Interstitial W (W_i) diffusion in A-type lanthanum sesquioxide (path: the lowest for long-range travel within one plane, charge +2) was studied in HSE (remark: not checked against measurements), where its migration barrier equals 2.29 eV, its volume of migration, defined as +∂E_m/∂p equals 28.6 Å^3, its strain derivative of the migration barrier for biaxial strain in the (001) plane (tensile positive) equals -11 meV/%, its lowest (signed) strain coefficient of the migration energy among orientations, under uniaxial tension along [100] equals -127 meV/% and its maximum strain derivative of the migration barrier over orientations, uniaxial stress along [100] (tensile strain positive) equals 85 meV/%.

a two-atom system of uncharged V and Zn in free space (vs. E_cm, classical scattering on the repulsive part of V(r), lowest state found) was studied in scalar-relativistic ωB97M-V (remark: not checked against measurements), where its σ_MT(E = 100 eV) equals 3.46 Å², its σ_MT(E = 300 eV) equals 2.05 Å², its σ_MT(E = 1000 eV) equals 1.06 Å² and its σ_MT(E = 3000 eV) equals 0.554 Å².

a two-atom system of uncharged P and Sc in free space (lowest-lying state found, measured from the free-atom dissociation limit) was studied in scalar-relativistic CCSD(T) (remark: not checked against measurements), where its pair interaction energy at an interatomic distance of 1.1 Å equals 47.99 eV, its pair interaction energy at an interatomic distance of 1.2 Å equals 30.51 eV, its pair interaction energy at an interatomic distance of 1.4 Å equals 12.74 eV, its pair interaction energy at an interatomic distance of 1.5 Å equals 7.826 eV, its pair interaction energy at an interatomic distance of 1.6 Å equals 4.434 eV and its pair interaction energy at an interatomic distance of 1.8 Å equals -0.054 eV.

Within ωB97M-V//r²SCAN+rVV10, (benzene)(1,3-cyclohexadiene)ruthenium adsorbed on amorphous SiO2 with 4.1 Si-CH3 per nm² (coverage 0.69 per nm², intact) (remark: not checked against measurements; one small patch, and a learned potential made the glass) is found to have an adsorbate binding energy E_b (more negative = stronger binding) of -0.71 eV.

Within optB86b-vdW on r²SCAN geometries, Au diffusing by the vacancy mechanism in nickel monoaluminide (NiAl) (Pm-3m) (Ni sublattice, paired with V_Ni, rich limits at the elemental references or the onset of spontaneous vacancy formation, other compounds not considered) (remark: the same calculation in r2SCAN missed its lab check; an upper bound; diffusion in real samples may be far faster) is found to have an activation energy for diffusion including vacancy formation in the nickel-rich limit of 3.45 eV and an activation energy for diffusion including vacancy formation in the aluminum-rich limit of 2.39 eV.

Within r²SCAN+rVV10 with PBEsol's Born charges and ε∞, rutile TiO2 with 2 Ti replaced by Y and 1 oxygen vacancy in a supercell of 8 formula units (clamped single-domain crystal at 0 K, lowest-energy atomic arrangement found, optimized at zero stress, space group Imm2, referred to ideal rutile axes a ≤ b) (remark: this method missed its lab check; undoped rutile TiO2 comes out much too soft) is found to have a static relative permittivity ε_r (lowest principal value) of 13.6, an intermediate principal static relative permittivity of 44.5 and a largest principal static dielectric constant of 45.1.

Within ωB97M-V//ωB97X-D3(BJ), the gas-phase dissociation ZnCl(OPh) → Zn(OPh) + Cl (remark: not checked against measurements) is found to have a bond cleavage energy at 0 K of 4.46 eV.

the aqueous oxidation of the In-As bond of In(OH)2(H2O)-AsH2 (a cluster model of InAs) by H2O2 with H3O⁺ (3 further explicit waters, etchant at 1 mol/L, its parts already together, multistep oxidation) was studied in ωB97M-V/SMD//B3LYP-D4 (remark: this method missed its lab check; the vibrations don't confirm a saddle; includes the metal's uptake of water; the metal may hold too few waters), where its electronic energy of the fourth saddle point (In–As dissociation step) relative to the separated-reactant asymptote equals -375.4 kJ/mol.

Within r²SCAN+rVV10, monoclinic (P21/c) ZrO2 with Y on 12.5% of the cation sites, Ge on 6.25% of the cation sites and compensating vacancies on 3.12% of the O sites (stress-free, one quasi-random Zr26Y4Ge2O62 cell) is found to have an average QTAIM atomic charge of Y of 2.24 e, an average QTAIM atomic charge of Zr of 2.67 e, an average QTAIM atomic charge of Ge of 2.55 e and an average QTAIM atomic charge of O of -1.35 e.

IrH(CO)* dissociation to Ir(CO)* + H* at the (111) surface of iridium was studied in optB88-vdW//rev-vdW-DF2 (remark: this method puts whole depositions too far uphill), where its reaction energy E_rxn, non-interacting separate adsorbates equals 0.13 eV.

Within optB86b-vdW, a bilayer of α-In2Se3 (fourfold side down) in AbBcA BcCaB stacking (sites labeled bottom to top, uppercase for anions and lowercase for cations) (remark: not checked against measurements; rough, as the gap is nearly or fully closed; a layer's own planes slip at some shifts, so it may keep its form only by symmetry; sensitive to the choice of valence shells) is found to have an interlayer spacing d (between the facing atomic planes) of 2.918 Å.

Within rev-vdW-DF2, the reaction Si2H6* + I* → SiH3SiH2* + HI* on Si-terminated ZrSi2(021) (axes c < a < b) (remark: this method missed its lab check; a pose with a barely broken bond is lower; the path may rise further; only an estimate, as no saddle converged) is found to have an E_TS − E_IS, with the reactants adsorbed separately as the initial state of 0.98 eV.